First-principles data

Compound & Symmetry & Case & Theory & Result \\
\hline
V2FeTeS5 & Cm & - & rVV10 & N(E) within ~0.2 eV of E_F 0.495 states/eV per atom; spin polarisation near the Fermi level -51.99 %; maximum spin magnetic moment on a single atom 2.190 Bohr magnetons \\
RuScSr2O6 & P4/mmm & - & r2SCAN & N(E) within ~0.2 eV of E_F 0.671 states/eV per atom \\
RhTi2 & I4/mmm & under uniaxial strain of +1.5% in the [001] direction & PBEsol & N(E) within ~0.2 eV of E_F 0.458 states/eV per atom; mean Fermi velocity ⟨v_F⟩ 4.256 10⁵ m/s; E_strain 1.749 meV per atom; longitudinal stress in uniaxial tension (+) or compression (−) 2.537 GPa \\
Co2Pt2GeSi3 & Pm & [001]–[010] shear strain: +1.8% & r2SCAN & N(E) within ~0.2 eV of E_F 0.202 states/eV per atom; E_strain 1.637 meV per atom; shear stress 2.138 GPa \\